Simulation summary

## gallium nitride, Fe interstitial (Fe_i), charge +3, spin 5/2, about C3v symmetry, nucleus: Ga with 4 N at 1.93 to 1.99 Å, 3.87 Å from the atom with the most spin, mean of 3 alike
DD-PBE0 on HSE06 geometries results
⁶⁹Ga quadrupolar coupling constant CQ: 12.6 MHz
site spin magnetisation (Voronoi-cell integration): 0.002 electrons

## IGZO [P2/m, No. 10], F interstitial complexed with a F-for-O substitution (F_i–F_O), Ga and Zn ordered in rows, charge +1, spin 1/2, on the O site with 2 Ga and 2 Zn at a mean 1.99 Å, about C1 symmetry, nucleus: Ga with 4 O at 1.81 to 1.86 Å, 1.81 Å from the atom with the most spin
PBEsol on HSE06 geometries results
⁶⁹Ga quadrupolar coupling constant CQ: 9.05 MHz
site spin magnetisation (Voronoi-cell integration): -0.005 electrons

## beta-Ga2O3 [C2/m], Ti on Ga's site next to a vacancy of Ga, charge 0, spin 1, on the Ga site with 4 O at a mean 1.84 Å and the Ga site with 4 O at a mean 1.84 Å, about C2h symmetry, nucleus: Ga with 4 O at 1.83 to 1.88 Å, 3.25 Å from the atom with the most spin, mean of 4 alike
DD-PBE0 on HSE06 geometries results
⁶⁹Ga quadrupolar coupling constant CQ: 15.0 MHz
site spin magnetisation (Voronoi-cell integration): -0.001 electrons

## α-quartz silica [P3_221, No. 154], Ga-for-Si substitution complexed with a C-for-O substitution (Ga_Si–C_O), charge -1, spin 1, about C1 symmetry, nucleus: Ga with 3 O at 1.81 to 1.82 Å and 1 C at 1.89 Å, part of the defect, 1.89 Å from the atom with the most spin
DD-PBE0 on HSE06 geometries results
⁶⁹Ga quadrupolar coupling constant CQ: -29.3 MHz
site spin magnetisation (Voronoi-cell integration): 0.025 electrons